Relaxed structures from a DFT study of Mn on Zr's site in HfZrO4 (P21)

They can include metastable forms and reference structures, such as a clean host or a free molecule. Learned potentials proposed many of the starting structures, and made any amorphous part.

A periodic cell (Hf32MnO128Zr31, charge +3), relaxed in r2SCAN:
192
Lattice="10.1016 -10.1551 -0.0009 -10.1016 -10.1551 0.0009 -10.097 0 -10.5312" pbc="T T T"
Hf -19.059 -10.162 -10.477
Hf -8.917 -15.262 -10.363
Hf -13.989 -15.212 -10.359
Hf -13.969 -10.171 -10.369
Hf -8.935 -10.168 -10.368
Hf -3.917 -10.156 -10.375
Hf -13.986 -5.068 -10.373
Hf -8.95 -5.066 -10.36
O -7.996 -17.198 -9.859
O -7.909 -11.968 -9.833
O -12.943 -11.948 -9.833
O -2.851 -11.933 -9.836
O -13.011 -6.873 -9.833
O -7.904 -6.849 -9.828
O -2.781 -6.819 -9.816
O -7.866 -1.694 -9.804
O -10.255 -19.013 -9.453
O -10.302 -8.892 -9.365
O -10.326 -14.081 -9.331
O -5.257 -13.95 -9.317
O -15.375 -8.909 -9.335
O -5.259 -8.87 -9.34
O -10.314 -3.777 -9.328
O -5.259 -3.8 -9.339
O -0.178 -11.38 -9.167
O -5.359 -16.523 -9.12
O -10.292 -11.465 -9.131
O -15.314 -11.435 -9.122
O -5.231 -11.413 -9.137
O -10.318 -6.337 -9.105
O -5.232 -6.338 -9.138
O -9.984 -16.645 -8.776
O -7.966 -19.421 -8.659
O -2.881 -9.402 -8.674
O -7.942 -14.564 -8.626
O -13.008 -14.525 -8.606
O -2.918 -14.519 -8.614
O -13.003 -9.409 -8.627
O -7.956 -9.45 -8.618
O -7.958 -4.319 -8.614
Mn -8.838 -17.898 -8.292
Zr -13.944 -12.712 -8.065
Zr -8.92 -12.689 -8.06
Zr -3.836 -12.653 -8.063
Zr -13.991 -7.608 -8.076
Zr -8.931 -7.598 -8.076
Zr -3.9 -7.585 -8.077
Zr -8.932 -2.493 -8.084
Zr -6.2 -15.11 -7.758
Zr -11.286 -10.137 -7.755
Zr -1.19 -10.076 -7.813
Zr -16.284 -10.182 -7.732
Zr -6.243 -10.138 -7.744
Zr -6.262 -5.061 -7.745
Zr -11.299 -5.029 -7.722
Zr -11.301 -15.227 -7.638
O -7.721 -17.184 -7.32
O -7.2 -11.999 -7.206
O -12.269 -11.946 -7.185
O -2.128 -11.932 -7.216
O -7.225 -6.896 -7.193
O -2.187 -6.908 -7.191
O -12.345 -6.84 -7.169
O -7.239 -1.78 -7.17
O 0.253 -8.497 -7.05
O -9.925 -13.904 -6.667
O -4.849 -13.942 -6.671
O -14.996 -8.88 -6.67
O -4.849 -8.876 -6.686
O -9.943 -8.849 -6.698
O -4.907 -3.79 -6.674
O -9.928 -3.719 -6.662
O -5.092 -16.505 -6.486
O -14.973 -11.406 -6.479
O -9.898 -11.386 -6.489
O -4.846 -11.409 -6.475
O 0.206 -11.237 -6.504
O -9.947 -6.301 -6.455
O -4.868 -6.33 -6.469
O -0.078 -6.144 -6.191
O -7.264 -14.491 -6.007
O -2.224 -14.43 -5.97
O -12.317 -9.391 -5.997
O -7.249 -9.403 -5.986
O -2.123 -9.398 -6.024
O 2.814 -9.386 -6.03
O -7.277 -4.32 -5.969
O -2.263 -4.257 -5.993
Hf -11.265 -12.661 -5.446
Hf -6.221 -12.676 -5.437
Hf -1.162 -12.638 -5.448
Hf -11.299 -7.599 -5.448
Hf -6.234 -7.608 -5.442
Hf -1.221 -7.569 -5.376
Hf -6.221 -2.548 -5.441
Hf -6.227 -17.83 -5.346
Hf -8.941 -15.192 -5.072
Hf -3.893 -15.235 -5.112
Hf -13.956 -10.162 -5.104
Hf -8.927 -10.135 -5.121
Hf -3.846 -10.133 -5.127
Hf -8.944 -5.062 -5.087
Hf -3.913 -5.048 -5.099
Hf 1.267 -10.222 -5.031
O -2.899 -17.028 -4.599
O -7.893 -11.941 -4.572
O -2.824 -11.912 -4.563
O -7.911 -6.868 -4.569
O 2.193 -6.857 -4.642
O -2.864 -6.817 -4.558
O -2.843 -1.769 -4.561
O 2.212 -11.973 -4.534
O -0.112 -8.887 -4.196
O -5.254 -13.961 -4.082
O -0.22 -13.948 -4.063
O -10.307 -8.879 -4.114
O -5.228 -8.88 -4.089
O 4.846 -8.895 -4.067
O -5.27 -3.8 -4.064
O -0.225 -3.795 -4.063
O -5.256 -16.505 -3.856
O -10.273 -11.42 -3.894
O -5.21 -11.414 -3.88
O -0.159 -11.427 -3.858
O 4.867 -11.422 -3.873
O -5.254 -6.34 -3.862
O -0.196 -16.498 -3.836
O -0.168 -6.363 -3.731
O -2.909 -19.579 -3.372
O -2.919 -14.538 -3.368
O -7.937 -9.425 -3.365
O -2.847 -9.385 -3.401
O -7.946 -14.509 -3.333
O 2.136 -14.538 -3.328
O 2.212 -9.428 -3.349
O -2.917 -4.364 -3.348
Zr -3.9 -17.753 -2.804
Zr -8.923 -12.692 -2.808
Zr -3.868 -12.693 -2.807
Zr 1.163 -12.715 -2.764
Zr -8.929 -7.616 -2.818
Zr -3.882 -7.593 -2.801
Zr 1.173 -7.616 -2.776
Zr -3.88 -2.542 -2.801
Zr -6.243 -15.207 -2.457
Zr -1.213 -15.221 -2.467
Zr -11.313 -10.178 -2.548
Zr -6.233 -10.162 -2.506
Zr -1.201 -10.167 -2.485
Zr -6.25 -5.071 -2.47
Zr -1.2 -5.066 -2.458
Zr 3.876 -10.173 -2.445
O -2.195 -17.064 -1.964
O -7.225 -11.971 -1.922
O -2.159 -11.988 -1.924
O 2.883 -12 -1.912
O -7.26 -6.882 -1.883
O -2.195 -6.893 -1.903
O 2.877 -6.889 -1.937
O -2.167 -1.846 -1.943
O -9.962 -8.915 -1.5
O 0.149 -8.894 -1.453
O 0.182 -13.993 -1.387
O -4.885 -13.949 -1.408
O -4.888 -8.882 -1.419
O 5.217 -8.886 -1.407
O -4.899 -3.809 -1.396
O 0.164 -3.808 -1.4
O -4.867 -16.496 -1.192
O -9.924 -11.434 -1.235
O -4.862 -11.418 -1.209
O 0.185 -11.44 -1.197
O 5.237 -11.431 -1.202
O 0.168 -6.355 -1.15
O -4.875 -6.344 -1.205
O 0.106 -16.524 -1.089
O 7.863 -9.442 -0.761
O -2.237 -14.47 -0.729
O 2.831 -14.512 -0.674
O -7.269 -9.41 -0.73
O -2.223 -9.417 -0.727
O 2.826 -9.407 -0.707
O -2.235 -4.322 -0.693
O 2.824 -4.309 -0.698
Hf -1.276 -17.861 -0.259
Hf -6.228 -12.685 -0.173
Hf -1.181 -12.718 -0.162
Hf 3.864 -12.689 -0.168
Hf -6.205 -7.651 -0.21
Hf -1.209 -7.615 -0.17
Hf 3.852 -7.604 -0.174
Hf -1.195 -2.536 -0.185

A periodic cell (Hf32MnO128Zr31, charge +1, atomic moments summing to 3.8 μB), relaxed in r2SCAN:
192
Lattice="10.1016 -10.1551 -0.0009 -10.1016 -10.1551 0.0009 -10.097 0 -10.5312" pbc="T T T"
Hf -13.977 -15.22 -10.355
Hf -19.002 -10.192 -10.425
Hf -13.959 -10.17 -10.366
Hf -3.877 -10.154 -10.368
Hf -8.927 -10.15 -10.368
Hf -13.98 -5.072 -10.364
Hf -8.933 -5.069 -10.359
Hf -8.945 -15.247 -10.317
O -12.944 -11.959 -9.838
O -7.899 -11.938 -9.84
O -2.848 -11.949 -9.833
O -12.971 -6.874 -9.832
O -7.897 -6.867 -9.837
O -2.826 -6.848 -9.83
O -7.88 -1.781 -9.83
O -7.913 -17.168 -9.728
O -10.212 -19.015 -9.382
O -10.31 -13.995 -9.337
O -5.251 -13.958 -9.323
O -15.342 -8.902 -9.336
O -10.293 -8.878 -9.347
O -5.245 -8.881 -9.345
O -10.303 -3.787 -9.33
O -5.249 -3.806 -9.337
O -0.178 -11.394 -9.154
O -5.285 -16.511 -9.124
O -15.316 -11.436 -9.129
O -10.288 -11.427 -9.14
O -5.225 -11.418 -9.128
O -10.294 -6.337 -9.114
O -5.233 -6.341 -9.133
O -10.182 -16.574 -9.008
O -7.963 -19.594 -8.602
O -12.993 -14.532 -8.606
O -7.934 -14.488 -8.633
O -2.902 -14.525 -8.611
O -12.988 -9.429 -8.62
O -7.945 -9.444 -8.615
O -2.868 -9.421 -8.638
O -7.953 -4.357 -8.606
Mn -8.954 -18.014 -8.345
Zr -13.948 -12.709 -8.06
Zr -8.923 -12.666 -8.067
Zr -3.85 -12.671 -8.061
Zr -13.976 -7.608 -8.075
Zr -8.918 -7.599 -8.069
Zr -3.879 -7.595 -8.066
Zr -8.926 -2.516 -8.072
Zr -6.247 -15.167 -7.76
Zr -1.168 -10.107 -7.751
Zr -11.26 -15.262 -7.702
Zr -16.314 -10.173 -7.738
Zr -11.279 -10.135 -7.741
Zr -6.234 -10.14 -7.739
Zr -6.244 -5.067 -7.734
Zr -11.288 -5.049 -7.727
O -7.537 -17.117 -7.325
O -12.263 -11.952 -7.19
O -7.205 -11.983 -7.198
O -2.141 -11.968 -7.199
O -12.3 -6.876 -7.175
O -7.217 -6.904 -7.185
O -2.207 -6.901 -7.182
O -7.213 -1.83 -7.191
O 0.221 -8.726 -6.848
O -4.871 -13.961 -6.682
O -9.919 -13.914 -6.68
O -14.972 -8.887 -6.685
O -9.926 -8.861 -6.679
O -4.856 -8.883 -6.676
O -9.925 -3.771 -6.665
O -4.891 -3.8 -6.674
O -5.004 -16.51 -6.485
O -14.958 -11.42 -6.465
O -9.901 -11.393 -6.476
O -4.848 -11.421 -6.469
O 0.2 -11.358 -6.481
O -9.924 -6.323 -6.456
O -4.871 -6.335 -6.456
O 0.008 -6.2 -6.295
O -7.261 -14.494 -5.999
O -2.218 -14.47 -5.969
O -12.304 -9.4 -5.975
O -7.248 -9.408 -5.973
O -2.156 -9.427 -5.987
O 2.882 -9.444 -5.976
O -7.265 -4.33 -5.963
O -2.24 -4.275 -5.982
Hf -6.217 -17.834 -5.411
Hf -11.277 -12.679 -5.449
Hf -6.225 -12.688 -5.444
Hf -1.167 -12.667 -5.443
Hf -11.28 -7.606 -5.436
Hf -6.226 -7.611 -5.435
Hf -1.176 -7.588 -5.442
Hf -6.225 -2.539 -5.435
Hf -8.951 -15.204 -5.104
Hf -3.897 -15.243 -5.112
Hf -13.962 -10.164 -5.101
Hf -8.925 -10.142 -5.103
Hf -3.859 -10.147 -5.112
Hf 1.208 -10.148 -5.113
Hf -8.933 -5.069 -5.09
Hf -3.881 -5.06 -5.1
O 2.203 -6.873 -4.674
O -2.873 -17.032 -4.586
O -7.896 -11.949 -4.574
O -2.841 -11.942 -4.569
O 2.201 -11.945 -4.565
O -7.897 -6.867 -4.551
O -2.841 -6.842 -4.556
O -2.845 -1.781 -4.558
O -5.246 -13.962 -4.083
O -0.204 -13.95 -4.065
O -10.296 -8.873 -4.079
O -5.234 -8.882 -4.077
O -0.157 -8.876 -4.133
O 4.862 -8.883 -4.072
O -5.254 -3.8 -4.063
O -0.213 -3.793 -4.068
O -5.241 -16.506 -3.863
O -10.274 -11.414 -3.872
O -5.221 -11.422 -3.874
O -0.173 -11.412 -3.876
O 4.87 -11.418 -3.862
O -0.187 -16.493 -3.847
O -5.244 -6.345 -3.849
O -0.146 -6.345 -3.778
O -2.905 -14.54 -3.36
O -2.876 -9.429 -3.367
O 2.182 -9.437 -3.363
O -2.896 -19.591 -3.346
O -7.94 -14.523 -3.344
O 2.151 -14.522 -3.335
O -7.935 -9.434 -3.347
O -2.903 -4.365 -3.337
Zr -3.872 -17.751 -2.797
Zr -8.916 -12.691 -2.81
Zr -3.859 -12.692 -2.809
Zr 1.172 -12.683 -2.797
Zr -8.925 -7.608 -2.8
Zr -3.86 -7.598 -2.81
Zr 1.18 -7.616 -2.792
Zr -3.872 -2.534 -2.796
Zr -6.234 -15.216 -2.471
Zr -1.192 -15.211 -2.466
Zr -6.225 -10.154 -2.489
Zr -1.183 -10.15 -2.491
Zr 3.867 -10.159 -2.461
Zr -11.29 -10.15 -2.491
Zr -6.246 -5.069 -2.456
Zr -1.187 -5.068 -2.464
O 2.892 -6.905 -1.952
O -2.155 -17.063 -1.933
O -7.212 -11.98 -1.924
O -2.15 -11.988 -1.934
O 2.89 -11.999 -1.922
O -7.242 -6.902 -1.857
O -2.165 -6.904 -1.913
O -2.163 -1.825 -1.924
O -4.871 -13.955 -1.411
O 0.188 -13.967 -1.393
O -9.923 -8.894 -1.433
O -4.867 -8.881 -1.411
O 0.171 -8.879 -1.433
O 5.232 -8.885 -1.412
O -4.887 -3.807 -1.397
O 0.176 -3.806 -1.404
O -4.856 -16.498 -1.198
O -9.907 -11.433 -1.221
O -4.849 -11.42 -1.211
O 0.196 -11.417 -1.208
O 5.24 -11.425 -1.195
O -4.852 -6.345 -1.201
O 0.187 -6.347 -1.169
O 0.182 -16.505 -1.148
O -2.21 -14.484 -0.713
O 2.839 -14.525 -0.672
O -7.236 -9.424 -0.708
O -2.2 -9.42 -0.713
O 2.839 -9.404 -0.713
O 7.913 -9.411 -0.699
O -2.217 -4.328 -0.693
O 2.844 -4.333 -0.701
Hf -1.2 -17.771 -0.186
Hf -6.211 -12.697 -0.179
Hf -1.172 -12.695 -0.176
Hf 3.866 -12.695 -0.165
Hf -6.177 -7.646 -0.187
Hf -1.186 -7.612 -0.17
Hf 3.873 -7.608 -0.175
Hf -1.182 -2.534 -0.176

A periodic cell (Hf32MnO128Zr31, charge -1, atomic moments summing to 3.9 μB), relaxed in r2SCAN:
192
Lattice="10.1016 -10.1551 -0.0009 -10.1016 -10.1551 0.0009 -10.097 0 -10.5312" pbc="T T T"
Hf -13.968 -15.232 -10.355
Hf -19.007 -10.154 -10.364
Hf -13.976 -10.151 -10.362
Hf -8.927 -10.134 -10.359
Hf -3.859 -10.149 -10.354
Hf -13.987 -5.066 -10.355
Hf -8.925 -5.056 -10.354
Hf -8.968 -15.248 -10.32
O -2.883 -6.896 -9.855
O -7.928 -1.871 -9.876
O -7.946 -17.102 -9.766
O -2.859 -11.961 -9.835
O -12.943 -11.946 -9.832
O -7.894 -11.928 -9.832
O -12.957 -6.865 -9.823
O -7.9 -6.868 -9.829
O -10.196 -18.968 -9.301
O -5.256 -13.963 -9.325
O -10.284 -13.91 -9.328
O -15.343 -8.883 -9.33
O -10.294 -8.858 -9.328
O -5.242 -8.886 -9.331
O -10.303 -3.784 -9.325
O -5.244 -3.808 -9.337
O -10.387 -16.426 -9.214
O -5.249 -16.503 -9.127
O -15.32 -11.435 -9.131
O -10.282 -11.387 -9.132
O -5.223 -11.42 -9.115
O -0.197 -11.386 -9.147
O -10.287 -6.324 -9.117
O -5.242 -6.341 -9.124
O -7.91 -19.817 -8.619
O -12.988 -14.534 -8.607
O -7.956 -14.505 -8.609
O -2.897 -14.522 -8.604
O -12.992 -9.433 -8.61
O -7.942 -9.435 -8.604
O -2.86 -9.433 -8.611
O -7.956 -4.375 -8.593
Mn -8.781 -17.925 -8.169
Zr -13.95 -12.706 -8.06
Zr -8.928 -12.656 -8.065
Zr -13.981 -7.601 -8.058
Zr -8.917 -7.589 -8.063
Zr -3.862 -7.601 -8.07
Zr -8.913 -2.499 -8.08
Zr -3.855 -12.68 -8.049
Zr -6.289 -15.253 -7.736
Zr -11.242 -15.247 -7.731
Zr -16.31 -10.175 -7.724
Zr -11.284 -10.123 -7.728
Zr -6.229 -10.142 -7.732
Zr -1.114 -10.06 -7.735
Zr -6.236 -5.061 -7.729
Zr -11.285 -5.044 -7.726
O -7.299 -17.136 -7.213
O -12.256 -11.958 -7.193
O -7.207 -11.976 -7.189
O -2.143 -11.953 -7.198
O -12.275 -6.886 -7.179
O -7.208 -6.906 -7.182
O -2.178 -6.909 -7.192
O -7.181 -1.884 -7.198
O -4.888 -13.969 -6.681
O -9.916 -13.909 -6.669
O -14.952 -8.88 -6.661
O -9.921 -8.854 -6.665
O -4.857 -8.882 -6.669
O 0.28 -8.772 -6.699
O -9.918 -3.771 -6.669
O -4.877 -3.806 -6.669
O -4.913 -16.504 -6.467
O -14.939 -11.429 -6.451
O -9.907 -11.386 -6.466
O -4.848 -11.418 -6.459
O 0.211 -11.366 -6.483
O -9.911 -6.317 -6.463
O -4.861 -6.338 -6.455
O 0.067 -6.22 -6.36
O -7.26 -14.499 -5.965
O -2.214 -14.462 -5.969
O -12.3 -9.398 -5.958
O -7.248 -9.404 -5.964
O -2.153 -9.407 -5.971
O -2.227 -4.285 -5.97
O 2.897 -9.465 -5.945
O -7.248 -4.347 -5.95
Hf -6.271 -17.787 -5.457
Hf -1.166 -12.656 -5.454
Hf -11.28 -12.675 -5.441
Hf -6.225 -12.691 -5.444
Hf -11.279 -7.596 -5.433
Hf -6.221 -7.605 -5.428
Hf -1.15 -7.575 -5.44
Hf -6.225 -2.536 -5.429
Hf -8.949 -15.215 -5.093
Hf -3.895 -15.227 -5.108
Hf -13.982 -10.139 -5.088
Hf -8.927 -10.138 -5.091
Hf -3.854 -10.14 -5.108
Hf 1.183 -10.112 -5.108
Hf -8.932 -5.058 -5.09
Hf -3.87 -5.063 -5.098
O -2.859 -17.018 -4.571
O -7.899 -11.943 -4.57
O -2.842 -11.936 -4.569
O 2.196 -11.947 -4.572
O -7.9 -6.864 -4.557
O -2.841 -6.852 -4.559
O 2.187 -6.871 -4.56
O -2.847 -1.778 -4.554
O -5.247 -13.948 -4.075
O -0.203 -13.938 -4.07
O -10.296 -8.863 -4.062
O -5.236 -8.874 -4.071
O -0.19 -8.86 -4.072
O 4.85 -8.866 -4.063
O -5.246 -3.797 -4.061
O -0.207 -3.785 -4.062
O -5.237 -16.488 -3.864
O -0.189 -16.483 -3.87
O -10.279 -11.401 -3.861
O -5.222 -11.412 -3.869
O -0.178 -11.398 -3.875
O 4.87 -11.41 -3.855
O -5.239 -6.337 -3.848
O -0.173 -6.33 -3.805
O -2.901 -14.521 -3.353
O -2.893 -19.585 -3.334
O -7.947 -14.509 -3.328
O 2.149 -14.517 -3.335
O -7.94 -9.436 -3.34
O -2.889 -9.434 -3.349
O 2.158 -9.44 -3.337
O -2.9 -4.359 -3.333
Zr -3.873 -17.746 -2.795
Zr -8.919 -12.672 -2.797
Zr -3.864 -12.679 -2.804
Zr 1.18 -12.671 -2.803
Zr -8.926 -7.591 -2.795
Zr -3.868 -7.592 -2.798
Zr 1.183 -7.594 -2.784
Zr -3.87 -2.52 -2.792
Zr -6.238 -15.219 -2.474
Zr -1.188 -15.21 -2.469
Zr -11.284 -10.129 -2.456
Zr -6.226 -10.14 -2.473
Zr -1.18 -10.129 -2.475
Zr 3.87 -10.138 -2.464
Zr -1.189 -5.054 -2.457
Zr -6.247 -5.061 -2.448
O -2.156 -17.049 -1.919
O -7.198 -11.983 -1.935
O -2.153 -11.974 -1.933
O 2.893 -11.988 -1.922
O -7.22 -6.905 -1.891
O -2.166 -6.896 -1.909
O 2.895 -6.903 -1.918
O -2.161 -1.818 -1.919
O -4.872 -13.954 -1.412
O 0.174 -13.948 -1.401
O -9.919 -8.867 -1.395
O -4.87 -8.871 -1.403
O 0.174 -8.869 -1.399
O 5.237 -8.875 -1.399
O -4.879 -3.798 -1.398
O 0.177 -3.794 -1.397
O -4.86 -16.488 -1.2
O 0.212 -16.486 -1.228
O -9.904 -11.411 -1.209
O -4.849 -11.413 -1.206
O 0.198 -11.404 -1.204
O 5.24 -11.413 -1.188
O -4.864 -6.338 -1.188
O 0.189 -6.33 -1.173
O -2.208 -14.476 -0.705
O 2.838 -14.512 -0.678
O -7.24 -9.418 -0.703
O -2.204 -9.407 -0.7
O 2.847 -9.4 -0.7
O 7.926 -9.418 -0.675
O -2.211 -4.323 -0.69
O 2.855 -4.345 -0.697
Hf -6.219 -12.698 -0.177
Hf -1.171 -12.679 -0.174
Hf 3.869 -12.697 -0.159
Hf -6.238 -7.618 -0.154
Hf -1.184 -7.6 -0.162
Hf 3.881 -7.604 -0.165
Hf -1.176 -2.517 -0.167
Hf -1.148 -17.731 -0.146

A periodic cell (Hf32MnO128Zr31, charge -3, atomic moments summing to 4 μB), relaxed in r2SCAN with forces of up to 0.12 eV/Å left:
192
Lattice="10.1016 -10.1551 -0.0009 -10.1016 -10.1551 0.0009 -10.097 0 -10.5312" pbc="T T T"
Hf -19.069 -10.185 -10.365
Hf -13.975 -10.163 -10.363
Hf -3.864 -10.154 -10.355
Hf -8.925 -10.134 -10.357
Hf -8.926 -15.289 -10.299
Hf -13.953 -15.246 -10.347
Hf -13.983 -5.07 -10.345
Hf -8.915 -5.061 -10.349
O -2.875 -11.978 -9.854
O -2.895 -6.927 -9.861
O -7.966 -1.966 -9.931
O -7.862 -17.007 -9.821
O -12.936 -11.961 -9.834
O -7.885 -11.912 -9.837
O -12.946 -6.866 -9.817
O -7.898 -6.88 -9.829
O -15.313 -8.889 -9.353
O -0.225 -8.926 -9.372
O -10.426 -16.413 -9.271
O -10.263 -13.911 -9.325
O -5.226 -13.944 -9.345
O -10.296 -8.864 -9.32
O -5.253 -8.887 -9.331
O -10.302 -3.817 -9.331
O -5.237 -3.819 -9.334
O -0.247 -11.456 -9.165
O -15.333 -11.442 -9.164
O -5.231 -16.49 -9.103
O -10.278 -11.391 -9.131
O -5.231 -11.416 -9.114
O -10.276 -6.339 -9.117
O -5.239 -6.347 -9.122
O -8.082 -20.087 -8.561
O -12.982 -14.543 -8.605
O -2.884 -14.521 -8.598
O -7.917 -14.45 -8.628
O -12.989 -9.452 -8.605
O -2.892 -9.467 -8.603
O -7.946 -9.435 -8.602
O -7.952 -4.4 -8.586
Zr -13.961 -12.697 -8.066
Zr -8.918 -12.661 -8.067
Zr -3.852 -12.673 -8.06
Zr -8.912 -7.594 -8.06
Zr -3.856 -7.62 -8.071
Zr -8.893 -2.479 -8.096
Mn -8.435 -18.125 -8.018
Zr -13.986 -7.604 -8.049
Zr -11.221 -15.281 -7.744
Zr -6.272 -15.212 -7.693
Zr -16.338 -10.139 -7.731
Zr -11.286 -10.131 -7.723
Zr -6.23 -10.135 -7.733
Zr -1.101 -10.072 -7.745
Zr -11.27 -5.053 -7.734
Zr -6.232 -5.063 -7.726
O -12.258 -11.968 -7.196
O -2.145 -11.976 -7.197
O -7.204 -11.948 -7.182
O -12.246 -6.911 -7.19
O -7.199 -6.915 -7.187
O -2.179 -6.927 -7.196
O -7.171 -1.934 -7.184
O -7.266 -16.832 -7.018
O -9.908 -13.926 -6.688
O -4.861 -13.941 -6.655
O -9.911 -8.866 -6.665
O -4.874 -8.874 -6.666
O -9.902 -3.784 -6.678
O -4.865 -3.807 -6.671
O -14.899 -8.873 -6.606
O 0.198 -8.858 -6.599
O -4.816 -16.487 -6.468
O -14.943 -11.421 -6.458
O -9.906 -11.398 -6.462
O -4.843 -11.4 -6.465
O 0.212 -11.403 -6.486
O -9.899 -6.328 -6.466
O -4.853 -6.339 -6.457
O 0.044 -6.233 -6.335
O -2.188 -14.484 -5.965
O -7.252 -9.402 -5.956
O -2.204 -9.413 -5.979
O -2.224 -4.295 -5.973
O -7.261 -14.39 -5.934
O -12.282 -9.416 -5.949
O 2.858 -9.415 -5.918
O -7.227 -4.376 -5.939
Hf -6.236 -17.762 -5.48
Hf -11.277 -12.699 -5.45
Hf -1.162 -12.669 -5.461
Hf -6.215 -12.658 -5.429
Hf -11.274 -7.604 -5.438
Hf -6.219 -7.602 -5.43
Hf -1.147 -7.608 -5.442
Hf -6.227 -2.537 -5.44
Hf -8.908 -15.251 -5.113
Hf -3.873 -15.217 -5.097
Hf -13.992 -10.136 -5.093
Hf -8.929 -10.143 -5.089
Hf -3.861 -10.14 -5.102
Hf 1.152 -10.113 -5.105
Hf -8.928 -5.061 -5.099
Hf -3.861 -5.069 -5.101
O -2.838 -17.02 -4.561
O -2.847 -11.95 -4.572
O 2.195 -11.96 -4.573
O -7.894 -11.922 -4.555
O -7.903 -6.872 -4.567
O -2.843 -6.863 -4.554
O -2.843 -1.792 -4.56
O 2.212 -6.874 -4.509
O -5.237 -13.94 -4.064
O -0.194 -13.945 -4.077
O -10.293 -8.87 -4.066
O -5.241 -8.871 -4.069
O -5.238 -3.803 -4.065
O -0.183 -3.807 -4.082
O -0.213 -8.867 -4.021
O 4.846 -8.871 -4.036
O -5.219 -16.485 -3.868
O -0.182 -16.487 -3.879
O -10.284 -11.417 -3.865
O -5.224 -11.403 -3.858
O -0.188 -11.407 -3.874
O 4.869 -11.412 -3.861
O -5.232 -6.339 -3.855
O -0.159 -6.344 -3.792
O -2.893 -19.587 -3.347
O -7.938 -14.513 -3.323
O -2.885 -14.517 -3.343
O 2.153 -14.525 -3.341
O 2.137 -9.457 -3.319
O -7.943 -9.444 -3.329
O -2.893 -9.445 -3.339
O -2.886 -4.366 -3.336
Zr -3.862 -17.752 -2.791
Zr -8.918 -12.684 -2.806
Zr -3.861 -12.675 -2.799
Zr 1.182 -12.677 -2.806
Zr -8.92 -7.594 -2.795
Zr -3.871 -7.599 -2.795
Zr 1.191 -7.602 -2.772
Zr -3.871 -2.526 -2.803
Zr -6.23 -15.223 -2.473
Zr -1.173 -15.222 -2.465
Zr -11.294 -10.139 -2.463
Zr -6.236 -10.137 -2.454
Zr -1.178 -10.133 -2.461
Zr 3.866 -10.133 -2.47
Zr -6.242 -5.068 -2.453
Zr -1.176 -5.071 -2.466
O -2.148 -17.05 -1.917
O -7.196 -11.988 -1.937
O -2.151 -11.978 -1.925
O 2.893 -11.988 -1.931
O -7.187 -6.929 -1.934
O -2.159 -6.911 -1.911
O 2.906 -6.907 -1.908
O -2.165 -1.838 -1.927
O -4.863 -13.958 -1.407
O 0.171 -13.953 -1.412
O -9.931 -8.878 -1.418
O -4.869 -8.886 -1.411
O 0.178 -8.877 -1.376
O 5.232 -8.874 -1.396
O -4.869 -3.802 -1.409
O 0.182 -3.807 -1.405
O -4.85 -16.491 -1.202
O 0.242 -16.499 -1.249
O -9.922 -11.43 -1.226
O -4.846 -11.419 -1.215
O 0.202 -11.41 -1.202
O 5.234 -11.415 -1.197
O -4.853 -6.337 -1.184
O 0.195 -6.339 -1.166
O -2.201 -14.485 -0.7
O 2.843 -14.491 -0.709
O -7.258 -9.424 -0.656
O -2.202 -9.407 -0.695
O 2.846 -9.397 -0.698
O 7.887 -9.436 -0.717
O 2.875 -4.376 -0.695
O -2.205 -4.349 -0.692
Hf -6.215 -12.709 -0.176
Hf -1.155 -12.697 -0.169
Hf 3.869 -12.699 -0.165
Hf -1.18 -7.602 -0.153
Hf 3.887 -7.604 -0.164
Hf -1.183 -2.543 -0.166
Hf -1.127 -17.753 -0.134
Hf -6.238 -7.605 -0.139
